{"compound": "HfWAl", "space_group": "P-6m2, #187", "method": "PET-OMat-S (machine-learned potential)", "formation energy per atom [eV atom⁻¹]": 0.18}